Formula & Case & Theory & Remark & IR intensity per cell with the field normal to the surface [km/mol] \\
\hline
α-cristobalite SiO2(101) with a single-silanol density of 4.9 nm⁻² & band of the Si-O stretch of OH bonded to Si (mixed with the bend of OH bonded to Si; motion of the slab's own bonds; the 3rd highest in wavenumber of 3 such; one mode per cell) at the reacting site after the step O-HfBr3* + H → O-HfBr2* + HBr (earlier: HfBr4 binds at O-H and loses Br as HBr), cell area 1.6 nm² & r2SCAN+rVV10 & not checked against measurements; the product may have lower forms; less sure, as it couples to atoms that were held & 22 \\